Calculated properties

1. lanthanum tungsten nitride (P2_1/m): DFT-LDA formation energy -1.30 eV per atom
2. molybdenum dinitride (P6_422): DFT (PBEsol) (remark: doubtful: two programs disagree under PBEsol) formation energy -0.05 eV per atom